α-Sr2VO4 (space group I4/mmm), La substituting for Sr, 1 in 10
functional: HSEsol
net spin moment of the cell: 6 μB
largest spin moment on one atom: 1.405 μB

orthorhombic LaGaO3 (space group Pnma), Ca substituting for La, 1 in 8
functional: r2SCAN+D3(BJ)-ATM
net spin moment of the cell: 1 μB
largest spin moment on one atom: 0.050 μB

CuZn2AlS4 (space group I-42m, tetragonal), Pb_{Al} center, 1/5 substitution
functional: PBEsol
net spin moment of the cell: 0.926 μB
largest spin moment on one atom: 0.110 μB

α-PbO2 (space group Pbcn), Co substituting for Pb, 1 in 8
functional: PBEsol
remark: doubtful: the moment doesn't fit the electron count, so bands are partly filled on this k-mesh
net spin moment of the cell: 1.194 μB
largest spin moment on one atom: 0.754 μB

Ga5Al3TeSe7 (space group P3m1), Br substituting for Se (site 3 of 7), 1 in 21
functional: vdW-DF2
remark: doubtful: the moment doesn't fit the electron count, so bands are partly filled on this k-mesh
net spin moment of the cell: 0.525 μB
largest spin moment on one atom: 0.021 μB

Sn3Br2I4 (space group P-3m1, trigonal), Li_{i}^× center, 36-atom simulation cell
functional: rVV10
remark: doubtful
net spin moment of the cell: 0.366 μB
largest spin moment on one atom: 0.059 μB

UAgCu4 (space group F-43m, cubic), Hf_{U} center, 1/4 substitution
functional: HSE06
remark: not the ground state
net spin moment of the cell: 6.585 μB
largest spin moment on one atom: 1.980 μB

wolframite-type NiMoO4, Fe_{Ni} center, 1/4 substitution
functional: r2SCAN+rVV10
remark: not the ground state
net spin moment of the cell: 10 μB
largest spin moment on one atom: 3.716 μB

SrRuCoO6 (space group P312, trigonal), O_{i}^× center, 27-atom simulation cell
functional: r²SCAN
remark: doubtful
net spin moment of the cell: 3 μB
largest spin moment on one atom: 1.216 μB

BaH4O2I2 (space group C2/c, monoclinic), Te_{I} center, 1/8 substitution
functional: BEEF-vdW
net spin moment of the cell: 0.999 μB
largest spin moment on one atom: 0.390 μB

AlBrI2 (space group Cm, monoclinic), V_{Al}^× center, 36-atom simulation cell
functional: LDA
remark: doubtful
net spin moment of the cell: 0.033 μB
largest spin moment on one atom: 0.006 μB

RaSrS2 (space group R-3m, rhombohedral), As_{S} center, 1/14 substitution
functional: MVS
net spin moment of the cell: 0.990 μB
largest spin moment on one atom: 0.354 μB

FeCl3 (space group P1, triclinic), Mn_{Fe} center (site 1 of 2), 1/8 substitution
functional: vdW-DF-C09
net spin moment of the cell: 1 μB
largest spin moment on one atom: 3.631 μB

ordered Cs2AuAs0.5Sb0.5 (space group Amm2, orthorhombic), Si_{Sb} center, 1/4 substitution
functional: PBEsol
net spin moment of the cell: 1 μB
largest spin moment on one atom: 0.187 μB

stannite Cu2HgSiTe4 (space group I-42m, tetragonal), Mn_{Hg} center, 1/4 substitution
functional: r2SCAN+rVV10
net spin moment of the cell: 5 μB
largest spin moment on one atom: 4.482 μB

ordered In0.5Ga0.125Al0.375N (space group Cm, monoclinic), V_{In}^× center (site 4 of 4), 32-atom simulation cell
functional: r²SCAN
net spin moment of the cell: 3 μB
largest spin moment on one atom: 0.664 μB

Sr2GaTaO6 (space group Fm-3m, cubic), P_{O} center, 1/18 substitution
functional: r²SCAN
net spin moment of the cell: 1 μB
largest spin moment on one atom: 0.438 μB

ordered W0.5Mo0.5S0.5Se1.5 (space group Pmm2, orthorhombic), P_{S} center, 1/8 substitution
functional: r²SCAN
remark: doubtful
net spin moment of the cell: 0.247 μB
largest spin moment on one atom: 0.047 μB

Cs2NaLi3As2 (space group Pm), Sr substituting for Na, 1 in 4
functional: PBEsol
remark: doubtful
net spin moment of the cell: 0.500 μB
largest spin moment on one atom: 0.033 μB

NbCo2 (space group Fd-3m), Ru substituting for Nb, 1 in 8
functional: PBEsol
remark: doubtful
net spin moment of the cell: 3.364 μB

Sr3CoPtO6 (space group R-3c, rhombohedral), Fe_{Co} center, 1/4 substitution
functional: r²SCAN
net spin moment of the cell: 13 μB

Y2Zr2O7 (space group C2/m), F substituting for O (4-fold site), 1 in 21
functional: WC
net spin moment of the cell: 1 μB
largest spin moment on one atom: 0.261 μB

ferroelectric orthorhombic ZrO2, substitutional vanadium impurity at the Zr site, 1/16 substitution
functional: r2SCAN+D3(BJ)-ATM
net spin moment of the cell: 1 μB
largest spin moment on one atom: 0.812 μB

NaSc2BiO6 (space group R3, rhombohedral), Ca_{Na} center, 1/4 substitution
functional: PBEsol
remark: doubtful
net spin moment of the cell: 0.471 μB
largest spin moment on one atom: 0.026 μB